First-principles data

TaCu2Ga (Fm-3m) | WC | mean Fermi velocity 3.861 10⁵ m/s
A15 GaMo3, at the lattice parameters of Mo3Al | GGA-PBEsol | phonon-limited resistivity at 300 K 25.2 μΩ cm